We ran r2SCAN on interstitial In diffusion in orthorhombic IrSi (space group Pnma, orthorhombic) (lattice parameters b < a < c) and found that its Bader charge on In in the most stable configuration is 0.88 e, its local magnetic moment on In in the most stable configuration is 0 μB, its defect-induced volume change upon relaxation, lowest-energy state is 27.0 Å³, its shortest In–Si interatomic distance in the most stable configuration is 2.64 angstrom and its shortest In–Ir interatomic distance in the most stable configuration is 2.65 angstrom.